Simulation summary

When tetragonal (P42/nmc) Hf0.5Zr0.5O2 doped with Al on 6.25% of the cation sites, with compensating vacancies on 1.56% and uncompensated vacancies on 1.56% of the O sites (zero stress, one Hf15Zr15Al2O62 special quasirandom structure (SQS)) is calculated with HSE06 hybrid DFT (remark: not checked against measurements; the tetragonal cell is distorted, and is tetragonal only on average; the cell is held, and may deform if free), the ε∞ (mean) is 4.63. When Al/V co-doped tetragonal HfO2 (P42/nmc) with 6.25% Al and 6.25% V on the cation sites (zero stress, one Hf28Al2V2O64 special quasirandom structure (SQS)) is calculated with r2SCAN meta-GGA (remark: not checked against measurements; the tetragonal cell is distorted, and is tetragonal only on average), the ε∞ (mean) is 4.72.